Computed values

HSE12s predicts that CoMoW₂ (Ama2, no. 40) (remark: doubtful) has a mixing energy relative to Mo₃Co and W₃Co in the Pm-3n structure of -12.34 meV atom⁻¹.